DFT results

DD-RSH-CAM predicts that interstitial Cu in rhombohedral Bi2Se3 (space group R-3m) has a distance between Cu and its nearest neighbor Se in the +1 charge state of 2.41 angstrom.